With HSE06 on r2SCAN geometries, we obtain for an O atom (bonded to 2 In, 1 Ga and 1 Zn at 1.89 to 2.27 Å) in amorphous phase of In-Ga-Zn-O with 2:3:1 cation stoichiometry (undefected host, quenched structure no. 6) (remark: such values missed their lab check; a learned potential made the glass) an oxygen-17 quadrupolar coupling C_Q of -3.25 MHz.

Calculations on an O atom (bonded to 1 In and 2 Ga; 2.96 Å from the defect) at interstitial H (charge +1; as a hydroxyl; nearest metals Ga at 2.4 Å, In at 2.6 Å, Ga at 2.7 Å, In at 2.7 Å and Ga at 2.8 Å) in amorphous ternary oxide containing indium and gallium in a mole ratio of 2 to 1 with HSE06 on r2SCAN geometries (remark: such values missed their lab check; a learned potential made the glass) yield an oxygen-17 quadrupolar coupling C_Q of 5.30 MHz.

Calculations on an O atom (bonded to 2 Ga and 2 Zn; 3.55 Å from the defect) at interstitial H (charge +1; as a hydroxyl; nearest metals Zn at 2.3 Å, Zn at 2.4 Å, Zn at 2.4 Å, Zn at 2.6 Å and Ga at 3.6 Å) in amorphous Ga-Zn oxide (Ga:Zn = 1:1) with LAK on r2SCAN geometries (remark: such values missed their lab check; a learned potential made the glass) yield an oxygen-17 quadrupolar coupling C_Q of 1.53 MHz.

With r²SCAN, we obtain for an O atom (bonded to 3 In and 1 Zn; 3.00 Å from the defect) at interstitial H (charge +1; as a hydroxyl; nearest metals In at 2.5 Å, Ga at 2.5 Å, In at 2.6 Å, In at 2.7 Å and Zn at 2.8 Å) in amorphous phase of In-Ga-Zn-O with 3:1:2 cation stoichiometry (remark: such values missed their lab check; a learned potential made the glass) an oxygen-17 quadrupolar coupling C_Q of -2.43 MHz and a quadrupolar asymmetry parameter η_Q of 0.07.

With LAK on r2SCAN geometries, we obtain for an O atom (bonded to 2 In and 2 Zn; 2.65 Å from the defect) at an O vacancy with one H 2.2 Å away (charge -1; as H on metal; the missing O was bonded to 2 In and 1 Zn; the metals nearest to the vacant site are In at 1.6 Å, In at 1.8 Å, Zn at 2.3 Å, In at 3.2 Å and In at 3.3 Å) in amorphous ternary oxide containing indium and zinc in a mole ratio of 1 to 1 (remark: such values missed their lab check; a learned potential made the glass; the structure isn't a minimum in HSE06; it may ionize in a larger cell; metals trap two of the electrons, and in HSE06 such forms are almost never as stable as charge +1) an oxygen-17 quadrupolar coupling C_Q of -1.05 MHz.

Calculations on an O atom (bonded to 2 Ga and 1 Zn at 1.83 to 2.00 Å) in amorphous phase of In-Ga-Zn-O with 2:1:2 cation stoichiometry (undefected host, quenched structure no. 6) with r²SCAN (remark: such values missed their lab check; a learned potential made the glass) yield an oxygen-17 quadrupolar coupling C_Q of 4.75 MHz and a quadrupolar asymmetry parameter η_Q of 0.39.

With LAK on r2SCAN geometries, we obtain for an O atom (bonded to 1 Ga and 2 Zn; 3.95 Å from the defect) at an O vacancy (charge 0; the missing O was bonded to 3 Ga; nearest metals Ga at 1.5 Å, Ga at 1.6 Å, Ga at 2.8 Å, Ga at 3.1 Å and Ga at 3.7 Å) in amorphous ternary oxide containing gallium and zinc in a mole ratio of 5 to 1 (remark: such values missed their lab check; a learned potential made the glass) an oxygen-17 quadrupolar coupling C_Q of 4.51 MHz.

With HSE06 on r2SCAN geometries, we obtain for an O atom (bonded to 1 Ga and 2 Zn; 3.85 Å from the defect) at an O vacancy (charge +2; the missing O was bonded to 1 Ga and 3 Zn; nearest metals Zn at 2.3 Å, Zn at 2.8 Å, Zn at 3.3 Å, Zn at 3.3 Å and Zn at 3.6 Å) in amorphous ternary oxide containing gallium and zinc in a mole ratio of 1 to 2 (remark: such values missed their lab check; a learned potential made the glass; includes a lasting rearrangement of the glass) an oxygen-17 quadrupolar coupling C_Q of 5.49 MHz.

With LAK on r2SCAN geometries, we obtain for an O atom (bonded to 1 In and 2 Ga; 2.91 Å from the defect) at an O vacancy (charge +2; the missing O was bonded to 2 Ga and 2 Zn; nearest metals Ga at 2.1 Å, Zn at 2.2 Å, Zn at 2.5 Å, Ga at 2.6 Å and Ga at 3.4 Å) in amorphous phase of In-Ga-Zn-O with 1:2:1 cation stoichiometry (remark: such values missed their lab check; a learned potential made the glass) an oxygen-17 quadrupolar coupling C_Q of 4.57 MHz.

With LAK on r2SCAN geometries, we obtain for an O atom (bonded to 2 In and 1 Ga; 3.56 Å from the defect) at interstitial H (charge -1; as a hydroxyl; nearest metals In at 2.6 Å, In at 2.6 Å, Ga at 2.7 Å, In at 2.7 Å and Ga at 3.0 Å) in amorphous phase of In-Ga-Zn-O with 3:2:1 cation stoichiometry (remark: such values missed their lab check; a learned potential made the glass; it may ionize in a larger cell; metals trap two of the electrons, and in HSE06 such forms are almost never as stable as charge +1) an oxygen-17 quadrupolar coupling C_Q of 4.36 MHz.

Calculations on an O atom (bonded to 4 In; 3.88 Å from the defect) at interstitial H (charge -1; as a hydroxyl; nearest metals In at 2.6 Å, In at 2.7 Å, In at 2.7 Å, In at 2.9 Å and In at 3.5 Å) in In2O3 in the amorphous phase with HSE06 on r2SCAN geometries (remark: such values missed their lab check; a learned potential made the glass; it may ionize in a larger cell; metals trap two of the electrons, and in HSE06 such forms are almost never as stable as charge +1; includes a lasting rearrangement of the glass) yield an oxygen-17 quadrupolar coupling C_Q of -1.74 MHz.

Calculations on an O atom (bonded to 2 Ga; 2.83 Å from the defect) at an O vacancy holding one H (charge -1; as H on metal; the missing O was bonded to 1 In and 2 Ga; nearest metals Ga at 1.8 Å, In at 2.1 Å, Ga at 2.1 Å, Ga at 3.4 Å and Ga at 3.6 Å) in amorphous ternary oxide containing indium and gallium in a mole ratio of 1 to 5 with LAK on r2SCAN geometries (remark: such values missed their lab check; a learned potential made the glass; metals trap two of the electrons, and in HSE06 such forms are almost never as stable as charge +1) yield an oxygen-17 quadrupolar coupling C_Q of -4.58 MHz.

Calculations on an O atom (bonded to 2 In and 1 Zn; 3.48 Å from the defect) at an O vacancy (charge +2; the missing O was bonded to 2 In, 1 Ga and 1 Zn; nearest metals In at 2.1 Å, Zn at 2.3 Å, Ga at 2.5 Å, In at 2.7 Å and In at 3.4 Å) in amorphous phase of In-Ga-Zn-O with 4:2:3 cation stoichiometry with LAK on r2SCAN geometries (remark: such values missed their lab check; a learned potential made the glass) yield an oxygen-17 quadrupolar coupling C_Q of 4.48 MHz.

With r²SCAN, we obtain for an O atom (bonded to 4 Zn; 3.18 Å from the defect) at interstitial H (charge -1; as a hydroxyl; nearest metals Zn at 2.3 Å, Zn at 2.7 Å, Zn at 2.7 Å, Ga at 2.8 Å and In at 2.8 Å) in amorphous phase of In-Ga-Zn-O with 1:1:4 cation stoichiometry (remark: such values missed their lab check; a learned potential made the glass; metals trap two of the electrons, and in HSE06 such forms are almost never as stable as charge +1; includes a lasting rearrangement of the glass) an oxygen-17 quadrupolar coupling C_Q of -2.54 MHz and a quadrupolar asymmetry parameter η_Q of 0.42.

With HSE06 on r2SCAN geometries, we obtain for an O atom (bonded to 1 In and 2 Ga; 2.81 Å from the defect) at an O vacancy with one H 2.6 Å away (charge -1; as H on metal; the missing O was bonded to 1 In, 1 Ga and 1 Zn; the metals nearest to the vacant site are In at 1.5 Å, Ga at 1.6 Å, Ga at 2.6 Å, Ga at 3.5 Å and Ga at 3.6 Å) in InGaZnO4 in the amorphous phase (remark: such values missed their lab check; a learned potential made the glass; the structure isn't a minimum in HSE06; metals trap two of the electrons, and in HSE06 such forms are almost never as stable as charge +1) an oxygen-17 quadrupolar coupling C_Q of 3.49 MHz.

Calculations on an O atom (bonded to 4 In; 3.35 Å from the defect) at an O vacancy (charge 0; the missing O was bonded to 3 In; nearest metals In at 1.8 Å, In at 1.9 Å, In at 2.2 Å, Zn at 3.4 Å and Zn at 3.5 Å) in amorphous ternary oxide containing indium and zinc in a mole ratio of 5 to 1 with HSE06 on r2SCAN geometries (remark: such values missed their lab check; a learned potential made the glass; it may ionize in a larger cell; includes a lasting rearrangement of the glass) yield an oxygen-17 quadrupolar coupling C_Q of 3.04 MHz.

With HSE06 on r2SCAN geometries, we obtain for an O atom (bonded to 3 In and 1 Zn; 2.70 Å from the defect) at an O vacancy holding one H (charge +1; as H on metal; the missing O was bonded to 2 In, 1 Ga and 1 Zn; nearest metals Ga at 1.7 Å, In at 2.2 Å, In at 2.3 Å, Zn at 2.7 Å and Ga at 3.2 Å) in amorphous phase of In-Ga-Zn-O with 3:1:1 cation stoichiometry (remark: such values missed their lab check; a learned potential made the glass; includes a lasting rearrangement of the glass) an oxygen-17 quadrupolar coupling C_Q of 3.14 MHz.

With r²SCAN, we obtain for an O atom (bonded to 3 In; 3.35 Å from the defect) at interstitial H (charge +1; as a hydroxyl; nearest metals In at 2.5 Å, In at 2.6 Å, Zn at 2.6 Å, In at 2.7 Å and Zn at 2.7 Å) in amorphous phase of In-Ga-Zn-O with 5:1:3 cation stoichiometry (remark: such values missed their lab check; a learned potential made the glass) an oxygen-17 quadrupolar coupling C_Q of 4.54 MHz and a quadrupolar asymmetry parameter η_Q of 0.50.

With r²SCAN, we obtain for an O atom (bonded to 2 In and 1 Ga at 1.84 to 2.17 Å) in amorphous phase of In-Ga-Zn-O with 10:1:1 cation stoichiometry (undefected host, quenched structure no. 7) (remark: such values missed their lab check; a learned potential made the glass) an oxygen-17 quadrupolar coupling C_Q of 5.38 MHz and a quadrupolar asymmetry parameter η_Q of 0.40.

Calculations on an O atom (bonded to 1 In and 3 Zn at 1.92 to 2.27 Å) in amorphous In-Ga-Zn oxide (In:Ga:Zn = 5:1:6) (defect-free, quenched sample 6) with r²SCAN (remark: such values missed their lab check; a learned potential made the glass; the sign means little, as η is near 1) yield an oxygen-17 quadrupolar coupling C_Q of 1.13 MHz and a quadrupolar asymmetry parameter η_Q of 0.92.

With HSE06 on r2SCAN geometries, we obtain for an O atom (bonded to 2 In, 1 Ga and 1 Zn; 3.99 Å from the defect) at interstitial H (charge -1; as a hydroxyl; nearest metals In at 2.6 Å, In at 2.7 Å, In at 2.8 Å, Zn at 3.2 Å and In at 3.2 Å) in amorphous In-Ga-Zn oxide (In:Ga:Zn = 4:1:1) (remark: such values missed their lab check; a learned potential made the glass; it may ionize in a larger cell; metals trap two of the electrons, and in HSE06 such forms are almost never as stable as charge +1) an oxygen-17 quadrupolar coupling C_Q of -3.49 MHz.

Calculations on an O atom (bonded to 2 Ga and 1 Zn; 2.55 Å from the defect) at an O vacancy holding two H (charge 0; as two H on metals; the missing O was bonded to 2 Ga and 1 Zn; nearest metals Ga at 2.0 Å, Zn at 2.0 Å, Ga at 2.3 Å, Ga at 3.2 Å and Ga at 3.2 Å) in amorphous ternary oxide containing gallium and zinc in a mole ratio of 2 to 1 with HSE06 on r2SCAN geometries (remark: such values missed their lab check; a learned potential made the glass) yield an oxygen-17 quadrupolar coupling C_Q of -5.21 MHz.

Calculations on an O atom (bonded to 3 In and 1 Zn; 3.36 Å from the defect) at interstitial H (charge -1; as H on metal; nearest metals In at 1.8 Å, In at 1.9 Å, Zn at 2.7 Å, Zn at 3.0 Å and In at 3.2 Å) in amorphous phase of In-Ga-Zn-O with 2:1:1 cation stoichiometry with r²SCAN (remark: such values missed their lab check; a learned potential made the glass; usually not the lowest form at this charge) yield an oxygen-17 quadrupolar coupling C_Q of -3.59 MHz and a quadrupolar asymmetry parameter η_Q of 0.20.

With r²SCAN, we obtain for an O atom (neighbours Ga at 1.97 Å (which has 6 O), In at 2.14 Å (6 O), In at 2.23 Å (6 O), In at 2.47 Å (5 O); 3.54 Å from the defect) at an O vacancy holding one H (charge -1; as H on metal; the missing O was bonded to 3 In and 1 Ga; nearest metals Ga at 1.7 Å, In at 2.0 Å, In at 2.4 Å, In at 2.7 Å and In at 2.9 Å) in amorphous ternary oxide containing indium and gallium in a mole ratio of 1 to 1 (remark: such values missed their lab check; a learned potential made the glass; the structure isn't a minimum in HSE06; it may ionize in a larger cell; metals trap two of the electrons, and in HSE06 such forms are almost never as stable as charge +1; the sign means little, as η is near 1) an oxygen-17 quadrupolar coupling C_Q of 2.85 MHz and a quadrupolar asymmetry parameter η_Q of 0.93.

Calculations on an O atom (bonded to 1 In and 2 Ga; 2.49 Å from the defect) at interstitial H (charge +1; as a hydroxyl; nearest metals Ga at 2.3 Å, Zn at 2.3 Å, Ga at 2.4 Å, Ga at 2.5 Å and In at 2.8 Å) in amorphous phase of In-Ga-Zn-O with 1:4:1 cation stoichiometry with HSE06 on r2SCAN geometries (remark: such values missed their lab check; a learned potential made the glass) yield an oxygen-17 quadrupolar coupling C_Q of 5.47 MHz.

With r²SCAN, we obtain for an O atom (bonded to 2 In and 1 Ga; 3.07 Å from the defect) at interstitial H (charge -1; as H on metal; nearest metals Ga at 1.6 Å, Ga at 2.9 Å, In at 2.9 Å, In at 3.0 Å and Ga at 3.2 Å) in amorphous ternary oxide containing indium and gallium in a mole ratio of 3 to 1 (remark: such values missed their lab check; a learned potential made the glass; usually not the lowest form at this charge) an oxygen-17 quadrupolar coupling C_Q of 5.33 MHz and a quadrupolar asymmetry parameter η_Q of 0.48.

With LAK on r2SCAN geometries, we obtain for an O atom (bonded to 3 In and 1 Zn; 3.72 Å from the defect) at an O vacancy (charge 0; the missing O was bonded to 1 In and 3 Zn; nearest metals In at 1.7 Å, Zn at 1.8 Å, Zn at 2.1 Å, Zn at 2.5 Å and In at 3.3 Å) in amorphous ternary oxide containing indium and zinc in a mole ratio of 1 to 3 (remark: such values missed their lab check; a learned potential made the glass; it may ionize in a larger cell) an oxygen-17 quadrupolar coupling C_Q of -2.16 MHz.

With HSE06 on r2SCAN geometries, we obtain for an O atom (bonded to 1 Ga and 3 Zn; 2.87 Å from the defect) at interstitial H (charge -1; as H on metal; nearest metals Zn at 1.7 Å, Zn at 1.8 Å, Zn at 2.8 Å, Zn at 3.3 Å and Zn at 3.4 Å) in amorphous ternary oxide containing gallium and zinc in a mole ratio of 1 to 5 (remark: such values missed their lab check; a learned potential made the glass; usually not the lowest form at this charge) an oxygen-17 quadrupolar coupling C_Q of 4.17 MHz.

With HSE06 on r2SCAN geometries, we obtain for an O atom (bonded to 1 In and 2 Zn; 3.65 Å from the defect) at an O vacancy (charge 0; the missing O was bonded to 3 In and 1 Zn; nearest metals Zn at 1.8 Å, In at 1.8 Å, In at 2.5 Å, In at 2.7 Å and Zn at 3.8 Å) in amorphous ternary oxide containing indium and zinc in a mole ratio of 2 to 1 (remark: such values missed their lab check; a learned potential made the glass) an oxygen-17 quadrupolar coupling C_Q of 3.83 MHz.

With LAK on r2SCAN geometries, we obtain for an O atom (bonded to 3 Ga; 2.55 Å from the defect) (the lower in coupling of 2 such) at an O vacancy holding one H (charge +1; as H on metal; the missing O was bonded to 3 Ga; nearest metals Ga at 1.9 Å, Ga at 2.1 Å, Ga at 2.1 Å, Ga at 3.0 Å and Ga at 3.2 Å) in Ga2O3 in the amorphous phase (remark: such values missed their lab check; a learned potential made the glass) an oxygen-17 quadrupolar coupling C_Q of 4.37 MHz.

Calculations on an O atom (bonded to 1 In and 2 Ga; to 2 In and 1 Ga without the defect; 3.18 Å from the defect) at an O vacancy with one H 4.3 Å away (charge +1; as H on metal; the missing O was bonded to 1 In and 2 Ga; the metals nearest to the vacant site are Ga at 1.9 Å, In at 2.0 Å, Ga at 2.3 Å, In at 2.9 Å and Ga at 3.5 Å) in amorphous ternary oxide containing indium and gallium in a mole ratio of 1 to 2 with HSE06 on r2SCAN geometries (remark: such values missed their lab check; a learned potential made the glass) yield an oxygen-17 quadrupolar coupling C_Q of -4.77 MHz.

Calculations on an O atom (bonded to 4 Zn; 3.95 Å from the defect) at interstitial H (charge +1; as a hydroxyl; nearest metals Zn at 2.4 Å, Zn at 2.4 Å, Zn at 2.6 Å, Zn at 2.6 Å and In at 2.7 Å) in amorphous ternary oxide containing indium and zinc in a mole ratio of 1 to 5 with r²SCAN (remark: such values missed their lab check; a learned potential made the glass) yield an oxygen-17 quadrupolar coupling C_Q of -2.89 MHz and a quadrupolar asymmetry parameter η_Q of 0.29.